Q: What does HSE06 give for Mg6Hf2ZrIn3 (space group C2/m, No. 12)?
A: The mean atomic volume is 21 Å^3/atom.